[r2SCAN] IrMgP in Pnma: electrons per atom (filled shells, Ir 5d) = 8.1, band centre from the Fermi level (filled shells, Ir 5d) = -3.96 eV, electrons per atom (filled shells, P 3p) = 3.9, band centre from the Fermi level (filled shells, P 3p) = -5.85 eV